Simulation summary

- CH$_{4}$ on hexagonal La$_{2}$O$_{3}$(0001) after fluorination, bearing 15.0 F per square nanometre, intact molecule, surface coverage 0.83 nm^-2: r2SCAN+rVV10 (remark: not checked against measurements; one of several forms of this termination; the surface is metastable, as it has a lower form) adsorption energy, negative when adsorption is favourable -0.23 eV
- gas-phase oxidative-addition pathway from Ru(CO)$_{4}$ + H$_{2}$S to RuH(SH)(CO)$_{4}$: ωB97M-V//ωB97X-D3(BJ) (remark: this method missed its lab check on activation energies) ΔH‡ (298 K, singlet path, vs. separated reactants) -32.7 kJ mol⁻¹
- edge-site SiF$_{2}$-Si bond of a Si10 cluster model of H-terminated Si(100), oxidized in water by a H$_{2}$O$_{2}$ + NH$_{3}$ mixture, 3 more explicit waters, c(etchant) = 1 mol/L, etchant preassembled, oxidation in multiple steps: ωB97M-V/SMD//B3LYP-D4 (remark: this method missed its lab check) ΔG$_{RC}$ relative to isolated reactants (T = 25 °C) 29.5 kJ mol⁻¹, Gibbs free energy of the first transition state (Si-O bond formation and 2 H transfers) relative to the separated reactants at 25 °C 29.7 kJ mol⁻¹, ΔG of the adduct intermediate with respect to the separate reactants at 25 °C -12.2 kJ mol⁻¹, ΔG(TS2) vs. separated reactants (Si–O forming, Si–Si and O–O breaking, 25 °C) 4.5 kJ mol⁻¹, relative Gibbs energy of the post-reaction complex (25 °C, separated reactants as zero) -539.8 kJ mol⁻¹
- bare (110)-oriented NiAl surface, ordered monolayer of the sulfonic acid C18H38O3S (R-SO3H → RSO3* + ½ H2, R = octadecyl): optB88-vdW on rev-vdW-DF2 geometries (remark: this kind of calculation missed its lab check) packing density with the lower energy per molecule (3.46 vs. 4.33) 4.33 molecules/nm²
- outward diffusion of H at the TiN(100) surface, 1.4 H nm⁻², initial state: lowest-energy site 2.15–4.3 Å deep, final state: lowest-energy site ≤ 2.15 Å deep: rev-vdW-DF2 (remark: not checked against measurements) zero-point-exclusive overall barrier height 0.72 eV, zero-point energy correction to the barrier 0.03 eV, rate prefactor ν at 300 °C 1.1e+13 s⁻¹
- rock-salt AlN co-doped with 16.7 at.% In and 16.7 at.% Gd (cation basis), zero stress, one Al$_{32}$In$_{8}$Gd$_{8}$N$_{48}$ special quasirandom structure (SQS): r2SCAN+rVV10 mean Bader net atomic charge on aluminum 2.50 e, mean Bader net atomic charge on gadolinium 1.91 e, mean Bader net atomic charge on indium 1.61 e, mean Bader net atomic charge on nitrogen -2.25 e
- monoclinic HfO$_{2}$ (P2$_{1}$/c), carbon–tantalum defect pair ($\mathrm{C_{O}}$–$\mathrm{Ta_{Hf}}$), charge state +3, at the O site coordinated by 3 Hf at 2.04–2.14 Å: r2SCAN (remark: such values missed their lab check) initial-state shift in O 1s core-electron binding energy (ΔCEBE) from its perfect-crystal value, for a single atom 3.4 Å from the defect center 0.49 eV, initial-state shift in O 1s core-electron binding energy (ΔCEBE) from its perfect-crystal value, for a single atom 3.8 Å from the defect center 0.55 eV, initial-state shift in O 1s core-electron binding energy (ΔCEBE) from its perfect-crystal value, for a single atom 3.9 Å from the defect center 0.44 eV, initial-state ΔE$_{B}$(O 1s), defective minus perfect crystal, for a single atom 4.1 Å from the defect centre (lower signed value of 2 site types there) 0.67 eV, initial-state O 1s core-level shift (CLS, binding-energy scale) from pristine bulk for one atom in the shell 4.1 Å from the defect center, higher in value of the shell's 2 site classes 0.87 eV
- surface reaction SiCl$_{2}$N(C(CH$_{3}$)(NCH$_{3}$))(CH$_{3}$)(ads) → Me-amd(ads) + SiCl$_{2}$(ads) on CoSi$_{2}$(110) (Co/Si termination), Me-amd: N,N'-dimethylacetamidinate: r2SCAN+rVV10//rev-vdW-DF2 (remark: not checked against measurements) ΔE$_{r}$ (each adsorbed species calculated separately) 0.13 eV
- Ta(110) (clean surface), surface Ta atom (bonded to H and 10 Ta, and to C and Cl of the adsorbate; 0.1 Å above the adsorbate-free surface's top heavy atom) beside reacted AlMe2Cl (split into C2H5Al (on Ta), H (on Ta) and Cl (on Ta)), θ = 0.81 nm⁻²: r2SCAN ΔSCF on r2SCAN+rVV10 geometries (remark: its lab check passed, but had no case like this; other products may be lower) Ta 4f7/2 binding energy (referenced to the Fermi level, calibrated to one measured line) 22.44 eV, ΔE$_{B}$(Ta 4f7/2) relative to the substrate line 0.88 eV, initial-state component of the Ta 4f7/2 binding energy shift with respect to the substrate line 0.98 eV, relaxation contribution to the Ta 4f7/2 chemical shift with respect to the substrate peak -0.10 eV
- amorphous In-Ga oxide (In:Ga = 2:1), Ga atom (neighbours O at 1.82, 1.83, 1.83 and 1.94 Å; nearest metal Ga at 3.00 Å; 3.17 Å from the defect) at interstitial H (charge +1; as a hydroxyl; nearest metals In at 2.5 Å, In at 2.6 Å, In at 2.7 Å, In at 2.7 Å and Ga at 3.2 Å): r2SCAN (remark: not checked against measurements; a learned potential made the glass; without the cell's charged background, about 0.2 eV higher per unit of positive charge; with the core hole its sign may differ) ΔE$_{B}$(Ga 1s, initial state) with respect to the pristine-film Ga average 0.29 eV, Ga 1s binding energy shift in the initial-state approximation, relative to the same atom without the defect 0.28 eV
- BCl$_{3}$ adsorption complex on clean Cu(110), intact molecule, surface coverage 0.93 nm^-2: r2SCAN+rVV10 Bader charge on the adsorbate (net, positive for electron loss) -0.66 e, ΔΦ$_{ads}$ 0.04 eV
- the reaction TiCpCl3* + SiI3* → TiCpCl2* + SiClI3* on Si-terminated TiSi(210) (axes b < c < a): harmonic transition-state theory on r2SCAN+rVV10//rev-vdW-DF2 (remark: the same calculation in rev-vdW-DF2 missed its lab check on barriers; an adsorbate has partly split; a lower path, on which other bonds change too, may exist; a much lower path may exist; further bonds break past the saddle) log10 of the forward reaction rate per site in s⁻¹ at unit coverages and 200 °C 0.4